## Ga3AlP4 [P-43m], Sn on Al's site, an ordered alloy
r²SCAN results
Bader charge of the Sn atom (defect charge +1): 1.07 e

## fluorinated rutile SnO2(110) (9.3 F/nm²), top Sn atom (originally bonded to 5 O and 1 F) carrying 1 NH2 (the surface has 1 F fewer), 1.29 nm² cell
r²SCAN+rVV10 results
remark: a state may be metastable; sensitive to the slab's thickness
Bader charge of the Sn atom: 2.49 e
total Bader charge of the ligands: -0.40 e
outward displacement of the Sn atom: 0.08 Å
length of the Sn atom's shortest bond to the surface: 2.11 Å
number of the Sn atom's remaining bonds to the surface: 5

## (001) SnF4 surface, top Sn atom (originally bonded to 6 F) carrying 1 OH (the surface has 1 F fewer), 1.65 nm² cell
r²SCAN+rVV10 results
Bader charge of the Sn atom: 2.83 e
total Bader charge of the ligands: -0.62 e
outward displacement of the Sn atom: 0.09 Å
length of the Sn atom's shortest bond to the surface: 2.03 Å
number of the Sn atom's remaining bonds to the surface: 3